r²SCAN run on Zn4Sn2Te3Se3 (C2/m) finished: crystallographic density D_x = 5.759 g/cm^3, mean distance to the closest neighbouring atom = 2.672 angstrom, a-axis length = 21.21 angstrom, b lattice parameter = 4.097 angstrom, c-axis length = 7.602 angstrom, angle between the a and c axes of the conventional cell = 102.5 °